First-principles data

The band of the skeletal bend at Zr bonded to Cl and six O (mixed with the Hf-O stretch of O bonded to Hf and two Zr; bend of OH bonded to Hf and Zr; one mode per cell) at the reacting site after the step O-H* + HfCl4 → O-HfCl3* + HCl on hydroxylated (-111) face of monoclinic-phase ZrO2 with bridge-bonded OH at an areal density of 4.5 nm⁻² (cell area 1.3 nm²) was studied in r2SCAN+rVV10 (remark: the product may have lower forms), where its fraction of the band's vibrational character from the assigned motion equals 30 %. The band of the umbrella of SiH3 bonded to O (one mode per cell) at the reacting site before the step O-H* + O-SiH3* → (O)2SiH2* + H2 (earlier: SiH3(NiPr2) binds at O-H and loses NiPr2 as HNiPr2) on amorphous SiO2 slab bearing 4.1 OH per square nanometer of surface (cell area 1.5 nm²) was studied in r2SCAN+rVV10 (remark: one small patch, and a learned potential made the glass), where its fraction of the band's vibrational character from the assigned motion equals 68 %. Within r2SCAN+rVV10, the band of the rock of CH2 bonded to C and Si (mixed with the rock of CH3 bonded to C; the higher in wavenumber of 2 such; one mode per cell) at the reacting site after the step N-H* + Si(nPr)Cl3 → N-Si(nPr)Cl2* + HCl on β-Si3N4(0001) (NH2: 6.0 nm⁻², NH: 6.0 nm⁻²) (cell area 1.5 nm²) (remark: the product may have lower forms) is found to have a fraction of the band's vibrational character from the assigned motion of 30 %. The band of the up-and-down vibration of H bonded to three W (mixed with the in-plane vibration of H bonded to three W; 2 modes per cell) at the reacting site after the step H2 → H* + H* (H2 dissociates at a bond to H) on bare tungsten (110) substrate (cell area 1.1 nm²) was studied in r2SCAN+rVV10 (remark: the product may have lower forms), where its fraction of the band's vibrational character from the assigned motion equals 60 %. Within r2SCAN+rVV10, the band of the skeletal bend at Mo bonded to Cl, Ge and two O (one mode per cell) at the reacting site after the step Ge-H* + MoO2Cl2 → Ge-MoO2Cl* + HCl on H/Ge(100)-(2×1) at 1 ML coverage (one H on each dimerized Ge) (cell area 1.3 nm²) (remark: the product may have lower forms) is found to have a fraction of the band's vibrational character from the assigned motion of 77 %. Within r2SCAN+rVV10, the band of the rock of NH3 bonded to Ga (mixed with the wag of NH2 bonded to Ga; the higher in wavenumber of 2 such; 3 modes per cell) on GaN(0001) with 0.75 ML NH2 and 0.25 ML NH3 on the top-layer Ga atoms (cell area 1.0 nm²) (remark: the slab has an unscreened polarization field) is found to have a fraction of the band's vibrational character from the assigned motion of 71 %. The band of the rock of CH3 bonded to N (mixed with the rock of CH3 bonded to C; the lower in wavenumber of 2 such; 2 modes per cell) at the reacting site after the step Si-H* + Hf(NEtMe)4 → Si-NEtMe* + HfH(NEtMe)3 on H/Si(100)-(2×1) at 1 ML coverage (one H on each dimerized Si) (cell area 1.2 nm²) was studied in r2SCAN+rVV10 (remark: the product may have lower forms), where its fraction of the band's vibrational character from the assigned motion equals 50 %. The band of the antisymmetric Hf-O stretch of O bonded to two Al and Hf (mixed with the skeletal bend at Al bonded to six O; one mode per cell) at the reacting site after the step O-H* + O-HfCl3* → (O)2HfCl2* + HCl (earlier: HfCl4 binds at O-H and loses Cl as HCl) on hydroxylated alpha-Al2O3 (0001) carrying 15.3 × 10¹⁴ bridging OH/cm² (cell area 1.4 nm²) was studied in r2SCAN+rVV10 (remark: the product may have lower forms; less sure, as it couples to atoms that were held), where its fraction of the band's vibrational character from the assigned motion equals 51 %. The band of the up-and-down vibration of H bonded to three Ru (one mode per cell) at the reacting site before the step NMe2* + H* → HNMe2 (earlier: HNMe2 dissociates at a bond to H) on bare ruthenium (0001) substrate (cell area 1.0 nm²) was studied in r2SCAN+rVV10, where its fraction of the band's vibrational character from the assigned motion equals 77 %. Within r2SCAN+rVV10, the band of the rock of CH3 bonded to C (mixed with the C-C stretch of CH3 bonded to C; N-C stretch of CH2 bonded to C and N; the 2nd highest in wavenumber of 3 such; 3 modes per cell) at the reacting site after the step N-H* + Hf(NEtMe)4 → N-Hf(NEtMe)3* + HNEtMe on AlN(10-10) with 1 ML NH2 atop surface Al and 1 ML H atop surface N (one per site) (cell area 0.9 nm²) (remark: noisy force constants; the product may have lower forms) is found to have a fraction of the band's vibrational character from the assigned motion of 27 %. The band of the skeletal bend at OH bonded to three In (mixed with the skeletal bend at In bonded to six O; one mode per cell) at the reacting site after the step O-H* + HfCl4 → O-HfCl3* + HCl on (111)-oriented bixbyite In2O3 with a hydroxylated surface (bridging OH: 3.4 nm⁻²) (cell area 1.8 nm²) was studied in r2SCAN+rVV10 (remark: the product may have lower forms; less sure, as it couples to atoms that were held), where its fraction of the band's vibrational character from the assigned motion equals 29 %. The band of the bend of OH bonded to Hf (one mode per cell) at the reacting site before the step O-H* + Hf(OMe)4 → O-Hf(OMe)3* + MeOH on hydroxylated m-HfO2(-111) (2.3 terminal OH and 2.3 μ-OH per nm²) (cell area 1.3 nm²) was studied in r2SCAN+rVV10, where its fraction of the band's vibrational character from the assigned motion equals 78 %.